We ran MEAM (force field) on tetragonal Si7C in P-4m2 (ε_biax = -0.5% in the (001) plane) and found that its V/N is 17 Å3/atom.
When rhombohedral La2NCl in R-3m (in the unit cell of La2CCl) is calculated with r2SCAN (remark: doubtful), the 300 K lattice-scattering resistivity in the basal plane is 56.41 uOhm cm, the ρc (phonon-limited, 300 K) is 851.8 uOhm cm, the electron-phonon interaction constant lambda is 0.339 and the electron mean free path at room temperature is 5.805 nm.
We ran HSE06 on orthorhombic Si2CGe in Pmn2_1 (ε_[010] = +2.4%, uniaxial) and found that its V/N is 15 Å3/atom.
We ran MGGAC on tetragonal VAgBaLiSe4 in I-4 and found that its net magnetic moment μ is 0.1 μ_B/atom.